Computed values

[LDA] InPu (101) surface [P4/mmm, No. 123], 10.5 Å film (remark: doubtful: it includes the strain energy of another functional's geometry): surface energy = 1.12 J/m²
[r2SCAN] BaInP (100) surface [Pnma, No. 62], 11.4 Å film: surface energy = 0.81 J/m²
[PBEsol] Co3Zn (11-20) surface [R-3m, No. 166], 5.0 Å film: surface energy = 2.33 J/m²
[MACE-MPA-0 (machine-learned potential)] Ga2Si2O7 [C2/m], (110) surface, 4.8 Å film: surface energy = 0.45 J/m²
[r2SCAN] Mg3Zn9Al2 [Immm], (001) surface, 11.7 Å film: surface energy = 0.91 J/m²
[r2SCAN] O12Sc6Ta (11-20) surface [R-3, No. 148], 9.2 Å film (remark: doubtful: the cells may differ in a second way, such as a distortion that only some of them made, so their differences needn't come from the stated change): surface energy = 1.13 J/m²
[MS1] Hg2Mg3Se5 (100) surface [I-4m2, No. 119], 6.4 Å film (remark: doubtful: it includes the strain energy of another functional's geometry): surface energy = 0.36 J/m²
[HSE06] Hf5InRu4 (110) surface [P4/mmm, No. 123], 4.5 Å film (remark: doubtful: it includes the strain energy of another functional's geometry): surface energy = 2.05 J/m²
[HSE06] BiSe4Tl5 (110) surface [C2/m, No. 12], 8.3 Å film: surface energy = 0.17 J/m²
[LDA] Cd3MgS3Se (11-20) surface [P3m1, No. 156], 8.3 Å film (remark: doubtful: it includes the strain energy of another functional's geometry): surface energy = 0.49 J/m²
[HISS] PdNiGe2 [P21/m], (010) surface, 7.0 Å film (remark: doubtful: it includes the strain energy of another functional's geometry): surface energy = 1.44 J/m²
[HSE06] Fe2Pd3Au [P4/mmm], (110) surface, 5.8 Å film (remark: doubtful: it includes the strain energy of another functional's geometry): surface energy = 1.38 J/m²
[HISS+SOC] O6Os2Sr (10-11) surface [P-31m, No. 162], 10.2 Å film (remark: doubtful: it includes the strain energy of another functional's geometry): surface energy = 0.43 J/m²
[LDA] Cu2IrNi (110) surface [P4mm, No. 99], 3.7 Å film (remark: doubtful: it includes the strain energy of another functional's geometry): surface energy = 3.09 J/m²
[rSCAN] Sr2Si [Pnma], (110) surface, 8.6 Å film (remark: doubtful: it includes the strain energy of another functional's geometry): surface energy = 0.62 J/m²
[r2SCAN] IrNiO4 [P2/c], (001) surface, 10.0 Å film: surface energy = 1.43 J/m²